HgZnSeTe (space group Pmm2, no. 25); PET-OMat-S (machine-learned potential); lowest zone-center optical phonon frequency (negative if imaginary) 30.32 1/cm
matlockite-type BaFCl (space group P4/nmm); PBEsol; lowest zone-center optical phonon frequency (negative if imaginary) 80.45 1/cm